Simulation summary

At the r²SCAN+rVV10 level, BaSi5 [Imma] shows a formation energy per atom of -0.12 eV/atom. At the HSE06 level, KB2F7 [C2] shows a theoretical VBM–CBM gap of 10.86 eV. According to r²SCAN+rVV10, PtSc6Cl10 [P-1] (gap: G0W0, wavelength: 589, thickness: 30) has a theoretical Kane energy at the minimum direct band gap of 0.29 eV. At the r²SCAN, for the best-conducting or the mean polarisation level, YBiTe [P4/nmm] shows a lowest plasmon excitation energy (polarization-averaged or polarized along the best-conducting direction) of 15.97 eV. In the lab, TlSe (I4/mcm) shows a formation enthalpy of -14.57 kcal/mol (298 K). At the r²SCAN+rVV10 level, tetragonal TlSe [I4/mcm] shows a formation energy per atom of -0.37 eV/atom. According to HSE06, BaRe2O8 [P-3m1] has a theoretical VBM–CBM gap of 5.57 eV. At the r2SCAN level, vacancy-ordered double perovskite K2PdCl6 [Fm-3m] shows a magnetic moment of 0.00 μ_B/atom. According to HSE06, intrinsic part, bands filled at 300 K, Pt2Cu2Ga [I4/mmm] has a spin Hall conductivity (HSE06) of 391 ħ/e S/cm and a HSE06 spin Hall conductivity with spin polarization parallel to the spin current of 167 ħ/e S/cm. At the r²SCAN+rVV10 level, BaMg2Sb2 [P-3m1] shows a formation energy per atom of -0.96 eV/atom. According to r²SCAN+rVV10, ReSeS [F-43m] has a V/N of 18.7 Å3/atom. At the r2SCAN level, Ir3Be2Si [P-3m1] shows a V/N of 11.5 Å3/atom. At the DD-r²SCANH with spin-orbit coupling level, La2BePdO6 [R-3] shows a DD-r2SCANH minimum direct gap minus fundamental gap of 0.00 eV. At the HSE06 (with r²SCAN's spin-orbit coupling added) level, Rb2Ge2Se5 [Cmcm] (gap: HSE06, wavelength: 589, thickness: 500) shows a theoretical electronic band gap E_g with SOC included of 2.91 eV and a theoretical E_g^dir − E_g (with SOC) of 0.00 eV. According to HSE06, CaCu4P2 [R-3m] has a formation energy per atom of -0.50 eV/atom. According to PBEsol, LiBe2B2 [I41/amd] has a V/N of 9.1 Å3/atom. At the r2SCAN level, NaAlSi2S6 [Cc] shows a theoretical density of 2.04 g cm⁻³, a decomposition energy (negative if stable) of 13 meV per atom and an atomisation energy per atom of 4.20 eV/atom. At the r²SCAN+D4 level, AsTeI [C2/m] shows a formation energy per atom of -0.12 eV/atom. According to r²SCAN+rVV10, Ba2Mg3SiAs2 [P63/mmc] has a formation energy per atom of -0.86 eV/atom. According to r2SCAN, SrSeO3 [Pnma] has a magnetic moment of 0.00 μ_B/atom. According to r2SCAN, LaYAc2Sb2 [P-4m2] has an electrical resistivity of a square nanowire 8 nm wide at 300 K (r2SCAN) of 115.0 μΩ-cm. According to HSE06, KAsF6 [R-3] has a theoretical VBM–CBM gap of 8.24 eV. At the r2SCAN level, hexagonal ErGaO3 (remark: 4f moments left out) shows a magnetic moment of 0.00 μ_B/atom. At the r²SCAN+rVV10 level, Na2Ta3O6 [P6322] shows an intermediate principal plasma energy normalized to the largest of 1. According to r²SCAN+rVV10, SrZn2N2 [P-3m1] has a compression modulus of 126 GPa.